Calculated properties

tetragonal TaMn5Al4 in P4/mmm, tetragonal was studied in DFT-PBEsol, where its net magnetic moment μ equals 0.7 μB/atom.